crystal; symmetry; case; method; result
Fe1 In2 La6; I4/mmm; 57Fe Mössbauer spectroscopy; DFT (r2SCAN); "Fe isomer shift δ (vs. α-Fe) -0.65 mm/s; QS(Fe) -1.88 mm/s; Fe-site Vzz -11.3 ×10²¹ V/m²; electric field gradient asymmetry η at the iron nucleus 0.00"
C12H16FeN6O2S2; P-1; 57Fe Mössbauer spectrum; r2SCAN+rVV10; "Fe isomer shift δ (vs. α-Fe) 0.42 mm/s; QS(Fe) 0.99 mm/s; Fe-site Vzz 5.79 ×10²¹ V/m²; electric field gradient asymmetry η at the iron nucleus 0.41"
Fe2 H13 Li1 Mg4; P63/mmc; 57Fe Mössbauer spectroscopy; DFT (r2SCAN); "Fe isomer shift δ (vs. α-Fe) -0.07 mm/s; QS(Fe) 0.04 mm/s; Fe-site Vzz 0.25 ×10²¹ V/m²; electric field gradient asymmetry η at the iron nucleus 0.00"
FeAl3; P42/mnm; 57Fe Mössbauer spectrum; DFT (r2SCAN); "Fe isomer shift δ (vs. α-Fe) 0.03 mm/s; QS(Fe) 0.33 mm/s; Fe-site Vzz 1.75 ×10²¹ V/m²; electric field gradient asymmetry η at the iron nucleus 0.93"
arsenopyrite-type FeAsSe; -; 57Fe Mössbauer spectroscopy; DFT (r2SCAN); "Fe isomer shift δ (vs. α-Fe) 0.28 mm/s; QS(Fe) -0.93 mm/s; Fe-site Vzz -5.51 ×10²¹ V/m²; electric field gradient asymmetry η at the iron nucleus 0.28"
filled skutterudite ThFe4P12; -; 57Fe Mössbauer spectroscopy; DFT (r2SCAN); "Fe isomer shift δ (vs. α-Fe) 0.01 mm/s; QS(Fe) 0.15 mm/s; Fe-site Vzz 0.91 ×10²¹ V/m²; electric field gradient asymmetry η at the iron nucleus 0.00"
Mg2FeH6; Fm-3m; 57Fe Mössbauer spectrum; DFT (r2SCAN); "Fe isomer shift δ (vs. α-Fe) -0.09 mm/s; QS(Fe) 0.00 mm/s"
Fe1 H8 Mg2 Na2; Pbam; 57Fe Mössbauer spectroscopy; DFT (r2SCAN); "Fe isomer shift δ (vs. α-Fe) 0.03 mm/s; QS(Fe) 0.51 mm/s; Fe-site Vzz 2.98 ×10²¹ V/m²; electric field gradient asymmetry η at the iron nucleus 0.39"
Fe1 La3 Sb1; Pm-3m; 57Fe Mössbauer spectroscopy; r2SCAN+rVV10; "Fe isomer shift δ (vs. α-Fe) -0.31 mm/s; QS(Fe) 0.00 mm/s"
Fe1 O5 Rb6 Zn1; Cm; 57Fe Mössbauer spectroscopy; DFT (r2SCAN); "Fe isomer shift δ (vs. α-Fe) 0.15 mm/s; QS(Fe) 1.76 mm/s; Fe-site Vzz 10.4 ×10²¹ V/m²; electric field gradient asymmetry η at the iron nucleus 0.29; spin moment projected onto the Fe atomic sphere 3.18 μB"
C14H10Cl2Fe2O4Si; C2/c; 57Fe Mössbauer spectroscopy; r2SCAN+rVV10; "Fe isomer shift δ (vs. α-Fe) -0.13 mm/s; QS(Fe) 1.45 mm/s; Fe-site Vzz 8.41 ×10²¹ V/m²; electric field gradient asymmetry η at the iron nucleus 0.46"
Fe1 Ni3 Pd6; P21/m; 57Fe Mössbauer spectroscopy; DFT (r2SCAN); "Fe isomer shift δ (vs. α-Fe) 0.17 mm/s; QS(Fe) -0.11 mm/s; Fe-site Vzz -0.61 ×10²¹ V/m²; electric field gradient asymmetry η at the iron nucleus 0.59; spin moment projected onto the Fe atomic sphere 3.46 μB"
Al1 Fe1 Nb1 Os1; F-43m; 57Fe Mössbauer spectroscopy; DFT (r2SCAN); "Fe isomer shift δ (vs. α-Fe) 0.24 mm/s; QS(Fe) 0.00 mm/s"
Ti3FeB7; Cmcm; 57Fe Mössbauer spectrum; DFT (r2SCAN); "Fe isomer shift δ (vs. α-Fe) 0.08 mm/s; QS(Fe) -0.31 mm/s; Fe-site Vzz -1.75 ×10²¹ V/m²; electric field gradient asymmetry η at the iron nucleus 0.71"
Al1 Fe1 H6 Li1; P63; 57Fe Mössbauer spectroscopy; DFT (r2SCAN); "Fe isomer shift δ (vs. α-Fe) 0.00 mm/s; QS(Fe) 0.49 mm/s; Fe-site Vzz 2.91 ×10²¹ V/m²; electric field gradient asymmetry η at the iron nucleus 0.00"
Al1 Fe1 H6 K1; P312; 57Fe Mössbauer spectroscopy; DFT (r2SCAN); "Fe isomer shift δ (vs. α-Fe) 0.07 mm/s; QS(Fe) 0.58 mm/s; Fe-site Vzz 3.49 ×10²¹ V/m²; electric field gradient asymmetry η at the iron nucleus 0.00"
quaternary Heusler TiFeCoAl; -; 57Fe Mössbauer spectroscopy; DFT (r2SCAN); "Fe isomer shift δ (vs. α-Fe) 0.03 mm/s; QS(Fe) 0.00 mm/s"
Fe1 K4 P2 S8; P-1; 57Fe Mössbauer spectroscopy; r2SCAN+rVV10; "Fe isomer shift δ (vs. α-Fe) 0.41 mm/s; QS(Fe) 0.83 mm/s; Fe-site Vzz 4.92 ×10²¹ V/m²; electric field gradient asymmetry η at the iron nucleus 0.24; spin moment projected onto the Fe atomic sphere 1.94 μB"
C12H7FeNO3S3; P21; 57Fe Mössbauer spectroscopy; r2SCAN+rVV10; "Fe isomer shift δ (vs. α-Fe) -0.23 mm/s; QS(Fe) 1.17 mm/s; Fe-site Vzz 6.78 ×10²¹ V/m²; electric field gradient asymmetry η at the iron nucleus 0.47"
MoFeSi; F-43m; 57Fe Mössbauer spectrum; DFT (r2SCAN); "Fe isomer shift δ (vs. α-Fe) -0.35 mm/s; QS(Fe) 0.00 mm/s"